Computed values

With r2SCAN+rVV10 shifted to the HSE06 gap, we obtain for monoclinic C13H12F3NO2 in No. 4 a n(589 nm) nearly ⊥ bc of 1.59, a n (E ∥ b, λ = 589 nm) of 1.71 and a refractive index (589 nm, 3° from c) of 1.85.

With r2SCAN+rVV10 shifted to the HSE06 gap, we obtain for rhombohedral Rb3CeHo3Se8 in No. 166 an ordinary-ray index of refraction at a wavelength of 589 nm of 2.64 and an index of refraction along c at a wavelength of 589 nm of 2.26.

Calculations on monoclinic C8H11N9O5 in No. 11 with r2SCAN+rVV10 shifted to the HSE06 gap yield a n (E ∥ b, λ = 589 nm) of 1.47, a refractive index at 589 nm in a direction 3° from the a axis of 1.99 and a RI at 589 nm (close to the ab-plane normal) of 2.13.

Calculations on orthorhombic NaCuHfSeS2 in No. 63 with r2SCAN shifted to the HSE06 gap yield a na(589 nm) of 2.97, a n (E ∥ b, λ = 589 nm) of 2.80 and an index of refraction along c at a wavelength of 589 nm of 3.36.

With r2SCAN shifted to the HSE06 gap, we obtain for monoclinic Ge2P2S6 in No. 14 a n (E ∥ b, λ = 589 nm) of 2.73, a RI at 589 nm (close to the ab-plane normal) of 2.77 and a refractive index at 589 nm in a direction 8° from the a axis of 2.91.

With r2SCAN+rVV10 shifted to the HSE06 gap, we obtain for rhombohedral CdInAsS in No. 160 an ordinary-ray index of refraction at a wavelength of 589 nm of 3.11 and an index of refraction along c at a wavelength of 589 nm of 2.99.

Calculations on monoclinic TeF4 in No. 15 with r2SCAN+rVV10 shifted to the HSE06 gap yield a n (E ∥ b, λ = 589 nm) of 1.53, a n(589 nm) nearly ⊥ bc of 1.62 and a refractive index (589 nm, 3° from c) of 1.68.

With r2SCAN+rVV10 shifted to the HSE06 gap, we obtain for ZrCl4 in Pca21 a na(589 nm) of 1.95, a n (E ∥ b, λ = 589 nm) of 1.94 and an index of refraction along c at a wavelength of 589 nm of 1.98.

Calculations on tetragonal Ca8AuAs5 in No. 82 with r2SCAN+rVV10 shifted to the HSE06 gap yield an ordinary-ray index of refraction at a wavelength of 589 nm of 4.07 and an index of refraction along c at a wavelength of 589 nm of 3.84.

Calculations on C9H7NS in P212121 with r2SCAN+rVV10 shifted to the HSE06 gap yield a na(589 nm) of 1.96, a n (E ∥ b, λ = 589 nm) of 2.01 and an index of refraction along c at a wavelength of 589 nm of 2.04.

Calculations on C18H18Bi2Br6S4 in P-1 with r2SCAN shifted to the HSE06 gap+SOC yield a principal refractive index at 589 nm (48° from b) of 2.17, a refractive index (589 nm, 38° from c) of 2.28 and a refractive index at 589 nm in a direction 44° from the a axis of 2.73.

Calculations on tetragonal Rb4OBr2 in No. 139 with r2SCAN+rVV10 shifted to the HSE06 gap yield an ordinary-ray index of refraction at a wavelength of 589 nm of 1.63 and an index of refraction along c at a wavelength of 589 nm of 1.71.

With r2SCAN+rVV10 shifted to the HSE06 gap, we obtain for triclinic Na2BiAuCl6 in No. 1 a refractive index (589 nm, 16° from c) of 1.91, a principal refractive index at 589 nm (64° from b) of 1.94 and a refractive index at 589 nm in a direction 29° from the a axis of 2.02.

With r2SCAN+rVV10 shifted to the HSE06 gap, we obtain for monoclinic C7H15BrN2O in No. 4 a refractive index at 589 nm in a direction 31° from the a axis of 1.58, a refractive index (589 nm, 15° from c) of 1.59 and a n (E ∥ b, λ = 589 nm) of 1.64.

With r2SCAN+U+rVV10 shifted to the HSE06 gap, we obtain for CuFeI2Br2 in P1 a principal refractive index at 589 nm (31° from b) of 3.07, a refractive index at 589 nm in a direction 26° from the a axis of 3.16 and a refractive index (589 nm, 51° from c) of 4.00.

Calculations on triclinic C22H20N2O8 in No. 2 with r2SCAN+rVV10 shifted to the HSE06 gap yield a principal refractive index at 589 nm (31° from b) of 1.51, a refractive index at 589 nm in a direction 47° from the a axis of 1.96 and a refractive index (589 nm, 33° from c) of 2.00.

Calculations on orthorhombic Sr2PbTe3 in No. 71 with r2SCAN shifted to the HSE06 gap+SOC yield a na(589 nm) of 3.52, a n (E ∥ b, λ = 589 nm) of 4.14 and an index of refraction along c at a wavelength of 589 nm of 3.30.

Calculations on rhombohedral CuMg2Co3O8 in No. 160 with r2SCAN+U shifted to the HSE06 gap yield an ordinary-ray index of refraction at a wavelength of 589 nm of 1.48 and an index of refraction along c at a wavelength of 589 nm of 1.99.

Calculations on Tl3OsF8 in P63mc with r2SCAN shifted to the HSE06 gap yield an ordinary-ray index of refraction at a wavelength of 589 nm of 1.78 and an index of refraction along c at a wavelength of 589 nm of 1.88.

Calculations on orthorhombic KAuH2 in No. 62 with r2SCAN shifted to the HSE06 gap yield a na(589 nm) of 2.09, a n (E ∥ b, λ = 589 nm) of 2.19 and an index of refraction along c at a wavelength of 589 nm of 1.96.

Calculations on orthorhombic LiC4PN4F2 in No. 57 with r2SCAN shifted to the HSE06 gap yield a na(589 nm) of 1.53, a n (E ∥ b, λ = 589 nm) of 1.60 and an index of refraction along c at a wavelength of 589 nm of 1.54.

Calculations on Ba3P4O13 in P-1 with r2SCAN shifted to the HSE06 gap yield a principal refractive index at 589 nm (20° from b) of 1.64, a refractive index (589 nm, 18° from c) of 1.64 and a refractive index at 589 nm in a direction 20° from the a axis of 1.65.

With r2SCAN+rVV10 shifted to the HSE06 gap, we obtain for orthorhombic Sn2(BF4)F3 in No. 62 a na(589 nm) of 1.68, a n (E ∥ b, λ = 589 nm) of 1.70 and an index of refraction along c at a wavelength of 589 nm of 1.69.

Calculations on orthorhombic Cs2PoS2 in No. 36 with r2SCAN+rVV10 shifted to the HSE06 gap yield a na(589 nm) of 3.45, a n (E ∥ b, λ = 589 nm) of 2.20 and an index of refraction along c at a wavelength of 589 nm of 2.93.

With r2SCAN shifted to the HSE06 gap+SOC, we obtain for trigonal LiBaBiCl6 in No. 149 an ordinary-ray index of refraction at a wavelength of 589 nm of 1.96 and an index of refraction along c at a wavelength of 589 nm of 1.93.

Calculations on rhombohedral Na2Zn(CO3)2 in No. 148 with r2SCAN shifted to the HSE06 gap yield an ordinary-ray index of refraction at a wavelength of 589 nm of 1.70 and an index of refraction along c at a wavelength of 589 nm of 1.51.

With r2SCAN+rVV10 shifted to the HSE06 gap, we obtain for rhombohedral HgHfS2 in No. 160 an ordinary-ray index of refraction at a wavelength of 589 nm of 3.46 and an index of refraction along c at a wavelength of 589 nm of 2.89.

Calculations on triclinic MgAuO2 in No. 2 with r2SCAN shifted to the HSE06 gap yield a refractive index at 589 nm in a direction 35° from the a axis of 2.19, a principal refractive index at 589 nm (33° from b) of 2.55 and a refractive index (589 nm, 33° from c) of 2.78.

Calculations on triclinic C14H15ClO2S in No. 2 with r2SCAN+rVV10 shifted to the HSE06 gap yield a refractive index (589 nm, 21° from c) of 1.64, a principal refractive index at 589 nm (15° from b) of 1.86 and a refractive index at 589 nm in a direction 33° from the a axis of 1.96.

Calculations on Mn3ClF5 in Cmmm with r2SCAN+U shifted to the HSE06 gap yield a na(589 nm) of 1.58, a n (E ∥ b, λ = 589 nm) of 1.65 and an index of refraction along c at a wavelength of 589 nm of 1.62.

With r2SCAN shifted to the HSE06 gap, we obtain for BaSi2O2N2 in Cmc21 a na(589 nm) of 1.87, a n (E ∥ b, λ = 589 nm) of 1.87 and an index of refraction along c at a wavelength of 589 nm of 1.90.

Calculations on BiCl3 in Pnma with r2SCAN+rVV10 shifted to the HSE06 gap yield a na(589 nm) of 2.29, a n (E ∥ b, λ = 589 nm) of 2.32 and an index of refraction along c at a wavelength of 589 nm of 2.24.